DFT results

1. hydrogen interstitial defect in amorphous In-Sn-Zn oxide of metal composition In:Sn:Zn = 1:1:1, 150-atom supercell, sample 3, E_F at the CBM, referenced to ½H2: DD-PBE0 (remark: a learned potential made the glass; not checked against measurements; includes a lasting rearrangement of the glass) energy of formation at the most favourable site as a hydroxyl group with two neighbouring trapped electrons (charge -1) -0.79 eV